Q: What does GGA-PBE give for Co$_3$PdSi$_4$ in R3 (at 8 GPa)?
A: The mean density of states in a window of roughly ±0.2 eV centred on E$_F$ is 0.411 states/eV per atom.